Computed values

tetragonal perovskite lead titanate, [110]–[001] shear strain: +4.5% / PBEsol (remark: doubtful: it relaxed to a cell whose proportions differ from the given one's by over 8%; without LO-TO splitting) / top optical phonon 678 cm⁻¹ [measured: unstrained PbTiO3 (tetragonal, P4mm): highest zone-centre phonon 794 cm⁻¹ (single crystal, A1(LO3) mode, Raman)]